DFT results

With evGW0@r2SCAN, we obtain for YCuMoWO8 (space group P1) a computed energy gap of 1.89 eV. With r2SCAN+D3(BJ)+SOC, we obtain for BiAlLa6 (space group P4/mmm) a near-Fermi-level density of states (DOS, window half-width ≈ 0.4 eV) of 1.151 states/eV per atom. Calculations on Li(Ag) in Ag2Au10Ca (space group P-1) (1 out of 4) with r2SCAN yield a substitution energy E_sub of -1.12 eV. With rVV10, we obtain for a neutral Ge-on-Pb antisite in PbGe2Br6 (space group R-3m) (36-atom cell) a computed maximum gap around the Fermi energy of 1.965 eV and a computed energy of the lowest unoccupied state relative to the highest occupied state of 1.965 eV. With r2SCAN, we obtain for In(Zn) (next to 8 Ni) in Zn2Ni3Zr (space group P-3m1) (x_In = 6.25%) a unit-cell parameter a of 4.206 angstrom, a c lattice constant of 10.40 angstrom, an average distance from the dopant site to its 8 nearest neighbors of 2.628 angstrom and a change in cell volume per atom of 1.044 %. Calculations on AlRh2Sc3 (space group P4/mmm) with r2SCAN (remark: doubtful) yield a near-Fermi-level density of states (DOS, window half-width ≈ 0.2 eV) of 0.408 states/eV per atom. With mBEEF, we obtain for laurionite-type SrHOI (remark: doubtful: it includes the strain energy of another functional's geometry) a formation enthalpy of -2.08 eV atom⁻¹. With r2SCAN, we obtain for spinel In2MgSe4 a unit-cell parameter a of 11.34 angstrom.